Calculated properties

With r²SCAN+rVV10, we obtain for an I atom (in I3Ti; bonded to Ti, and to 2 Hf of the surface) of reacted TiI4 (split into I3Ti (on Hf and O) and I (on Hf)) on clean monoclinic HfO2(-111) surface (areal coverage of 0.76 per square nanometer) (remark: other products may be lower) a d(I–Ti) of 2.93 Å, a smallest r(I–Hf) to a substrate atom of 3.21 Å, a maximum I–Hf bond distance to the substrate of 3.27 Å and a z coordinate relative to the highest non-hydrogen atom of the slab without adsorbate of 1.5 Å.